{"compound": "α-Al2O3", "space_group": "R-3c", "system": "Zn on Al's site next to a vacancy of Al, charge -2, spin 1, about C1 symmetry, nucleus: O with 4 Al at 1.85 to 2.08 Å, 2.29 Å from the atom with the most spin", "method": "r2SCAN on HSE06 geometries", "remark": "in a test radical the isotropic part was over 25% off the all-electron value", "isotropic ¹⁷O hyperfine coupling a [MHz]": -18.4, "axial ¹⁷O hyperfine coupling b (A∥ = a + 2b) [MHz]": -11.5}